{"compound": "TiSn2S6", "system": "sheet", "method": "WC", "ionization energy [eV]": 6.44}